Formula & Space group & Theory & r2SCAN gap with SOC [eV] \\
\hline
Hg3PI3 & Pm & r2SCAN + spin-orbit coupling & 1.02 \\